At the r2SCAN meta-GGA level, a neutral Al vacancy defect (site 1 of 3) in ordered Ga₀.₆₂₅Al₀.₃₇₅P (space group Pm) (periodic cell with 32 atoms) shows an avg. 1NN radial relaxation around the defect (+ outward, − inward) of 0.015 Å and a maximum host-atom displacement of 0.055 Å.